PBE predicts that the (111) surface of LaPt3 in Pm-3m has a surface energy per unit area of 1.2 J m-2.
PBE predicts that a (101)-oriented marcasite-type RuSb2 surface has a surface energy per unit area of 1.0 J m-2.
r2SCAN+rVV10 predicts that a (312)-oriented monoclinic Ca3La8N9H2 surface in C2/m has a surface energy per unit area of 0.8 J m-2.
r2SCAN predicts that the (101) surface of LaRhGe in Pnma has a surface energy per unit area of 1.0 J m-2.
PBE predicts that a (110)-oriented cubic TlSe surface in Fm-3m has a surface energy per unit area of 0.2 J m-2.
r2SCAN predicts that a (110)-oriented cubic Ir2AlSi surface in Fm-3m has a surface energy per unit area of 0.5 J m-2.
r2SCAN+rVV10 predicts that a (11-20)-oriented trigonal NaPd3H2 surface in P-3m1 (a different cut) (remark: perhaps lowered by a distortion) has a surface energy per unit area of 1.0 J m-2.
r2SCAN+rVV10 predicts that a (130)-oriented orthorhombic Li2BaI4 surface in Cccm has a surface energy per unit area of 0.2 J m-2.